DFT results

At the DFT-r2SCAN level, a neutral vacancy on the Pb sublattice (VPb) in BaPb2S3 (space group P-3m1) (24-atom simulation cell, with respect to the elemental phases) shows a formation enthalpy of 3.1 eV.
According to DFT-r2SCAN, a neutral Si-on-Ge antisite (site 3 of 5) in Sn4SiGe5 (space group Cm) (30-atom cell, from the pure elements) has a formation enthalpy of 0.2 eV.
At the DFT-HSE06 level, a neutral vacancy on the In sublattice (VIn) (next to 1 S and 3 Te) in In2Ga2STe5 (space group Cm) (30-atom simulation cell, with respect to the elemental phases) (remark: doubtful: it includes the strain energy of another functional's geometry) shows a formation enthalpy of 2.0 eV.
At the DFT-HSE06 level, a neutral Au-on-Sr antisite (AuSr) in Sr2AuSb (space group P4/mmm) (32-atom simulation cell, with respect to the elemental phases) (remark: doubtful: it includes the strain energy of another functional's geometry) shows a formation enthalpy of 2.4 eV.
According to SevenNet-l3i5 (machine-learned potential), a neutral vacancy on the Rh sublattice (VRh) (next to 2 Cr and 10 Rh) in CrRh7 (space group Fm-3m) (32-site supercell, μ_Rh at the Rh-rich limit) has a formation enthalpy of 1.1 eV.
At the MACE-MPA-0 (machine-learned potential) level, a neutral vacancy on the W sublattice (VW) (next to 3 Ag and 9 Al) in W2AgCuAl8 (space group P312) (36-atom simulation cell, with respect to the elemental phases) shows a formation enthalpy of 0.7 eV.
According to MACE-MPA-0 (machine-learned potential), a neutral vacancy on the Cd sublattice (VCd) in CsMg2Cd2As3 (space group P4mm) (32-atom simulation cell, with respect to the elemental phases) has a formation enthalpy of 0.4 eV.
According to OFR2, a neutral Ag vacancy (site 2 of 5) in Ag5CuSn2 (space group Fmm2) (32-atom cell, from the pure elements) (remark: doubtful: it includes the strain energy of another functional's geometry) has a formation enthalpy of 0.5 eV.
At the DFT-HSE06 level, a neutral vacancy on the Ga sublattice (VGa) (5-fold site) in SrZnGa2Sn (space group Imm2) (25-atom simulation cell, with respect to the elemental phases) (remark: doubtful: it includes the strain energy of another functional's geometry) shows a formation enthalpy of 1.1 eV.
According to DFT-PBEsol, a neutral vacancy on the O sublattice (VO) in YbBi2O4I (space group P4/mmm) (32-atom simulation cell, with respect to the elemental phases) has a formation enthalpy of 2.0 eV.
At the DFT-PBEsol level, a neutral vacancy on the Sc sublattice (VSc) (next to 2 C, 1 P and 3 Se) in Sc6C2PSe3 (space group P-1) (36-atom simulation cell, with respect to the elemental phases) shows a formation enthalpy of 5.0 eV.
At the PET-MAD-S 1.6 (machine-learned potential) level, a neutral Ag-on-Sc antisite (AgSc) in Sc3Ag4Ge2 (space group P31m) (27-atom simulation cell, with respect to the elemental phases) shows a formation enthalpy of 2.4 eV.